rVV10 predicts that ordered GeSe0.25Te0.25S0.5 [Pm, No. 6] has an energy of mixing from Ge4SeTe3 and Ge4SeS3 in the Pm structure of 23.36 meV/atom.
rVV10 gives ordered GeSe0.25Te0.125S0.625 [Cm, No. 8] an energy of mixing from Ge4SeTe3 and Ge4SeS3 in the Pm structure of 16.48 meV/atom.